Computed values

one-shot HSE06 on r²SCAN+rVV10 orbitals and geometries run on a free-standing (100) film of 6 cation layers cut from polar orthorhombic (Pca21) ZrO2, polar axis c, with 1 H2O taken up on each face per 26 Å² cell (remark: the same calculation in r2SCAN+rVV10 missed its lab check) finished: surface energy (mean of both faces, relative to the crystal and free H2O at 0 K) = 0.37 J/m2, energy change from the bare film (per H2O taken up, negative if favorable) = -1.615 eV
r²SCAN on r²SCAN+rVV10 geometries run on free-standing (011) slab of polar orthorhombic (Pca21) HfO2 with 12 cation layers, c as polar axis, F⁻ bound to the positive polar surface and F on O sites of the negative one, areal density 1 per 37 Å² each (remark: not checked against measurements) finished: surface energy (mean of both faces, relative to the crystal and free HF and H2O at 0 K) = 1.02 J/m2, energy relative to the bulk monoclinic (P21/c) phase and free HF and H2O at 0 K = 258.5 meV per cation, energy of the crystal that it was cut from relative to the bulk monoclinic (P21/c) phase = 61.7 meV per cation, energy change from the bare film (per pair of charges put on the faces, taking up HF and giving off H2O, negative if favorable) = -5.134 eV, vacuum level at the polarization's positive face minus that at its negative face = 2.27 eV